First-principles data

When trigonal NbTaAg2S4 (P3m1, No. 156) is calculated with r²SCAN+rVV10, the ρ is 7.16 g/cc, the cohesive energy is 5.12 eV/atom and the D(EF) is 0.05 per eV per atom.